DFT results

Rb-Hg compound Rb2Hg7 in P-3m1, trigonal
functional: DFT (r2SCAN)
absorptive part ε_2 of the interband dielectric function averaged from 800 to 2500 nm: 18

Mn3GeN in I4/mcm, tetragonal
functional: DFT (r2SCAN)
absorptive part ε_2 of the interband dielectric function averaged from 800 to 2500 nm: 30

Y6Pt2Te3S in C2/m, monoclinic
functional: r2SCAN+rVV10
absorptive part ε_2 of the interband dielectric function averaged from 800 to 2500 nm: 20

Sc-Hf-Ga compound ScHfGa3 in Cmcm, orthorhombic
functional: DFT (r2SCAN)
absorptive part ε_2 of the interband dielectric function averaged from 800 to 2500 nm: 25

Sc-Ir-Al compound Sc2Ir3Al9 in Cmcm, orthorhombic
functional: DFT (r2SCAN)
absorptive part ε_2 of the interband dielectric function averaged from 800 to 2500 nm: 18

Ti-Ta-Cr-Ru compound TiTaCrRu in P4mm, tetragonal
functional: DFT (r2SCAN)
absorptive part ε_2 of the interband dielectric function averaged from 800 to 2500 nm: 23

lanthanum rhodium antimonide LaRh2Sb in Pnma, orthorhombic
functional: DFT (r2SCAN)
absorptive part ε_2 of the interband dielectric function averaged from 800 to 2500 nm: 29

Th4GeTe4 in C2/m, monoclinic
functional: r2SCAN+rVV10
absorptive part ε_2 of the interband dielectric function averaged from 800 to 2500 nm: 19

LaPdPt4 in P-6m2
functional: DFT (r2SCAN)
absorptive part ε_2 of the interband dielectric function averaged from 800 to 2500 nm: 38

YCu2S3 in C2/m
functional: DFT (r2SCAN)
absorptive part ε_2 of the interband dielectric function averaged from 800 to 2500 nm: 5.7

Pd6Si2B in P-62m, hexagonal
functional: DFT (r2SCAN)
absorptive part ε_2 of the interband dielectric function averaged from 800 to 2500 nm: 15

Na-Rh-Bi compound NaRhBi in P4/nmm, tetragonal
functional: DFT (r2SCAN)
absorptive part ε_2 of the interband dielectric function averaged from 800 to 2500 nm: 16

Ru-Ir-Ga compound RuIr5Ga4 in P4/mmm, tetragonal
functional: DFT (r2SCAN)
absorptive part ε_2 of the interband dielectric function averaged from 800 to 2500 nm: 54

Zr-Pt-Au-Al compound Zr3Pt2AuAl3 in P-62m, hexagonal
functional: DFT (r2SCAN)
absorptive part ε_2 of the interband dielectric function averaged from 800 to 2500 nm: 33

Pt-Cu-Zn compound Pt2Cu5Zn in Pbam, orthorhombic
functional: DFT (r2SCAN)
absorptive part ε_2 of the interband dielectric function averaged from 800 to 2500 nm: 37

lanthanum palladium germanide La2PdGe in P21/m, monoclinic
functional: DFT (r2SCAN)
absorptive part ε_2 of the interband dielectric function averaged from 800 to 2500 nm: 28